InAl3P3As (010) [Cm], 6.0 Å film
functional: r²SCAN
γ_surf: 1.0 J m⁻²

CoCu6Al [R-3m], (11-20) surface, 6.0 Å film
functional: SevenNet-l3i5 (machine-learned potential)
γ_surf: 1.5 J m⁻²

β-silver gallium oxide (100), 5.5 Å film
functional: r²SCAN
γ_surf: 0.9 J m⁻²

Sc5Co4Ga (101) [P4/mmm], 9.2 Å film
functional: PET-OMat-S (machine-learned potential)
γ_surf: 1.8 J m⁻²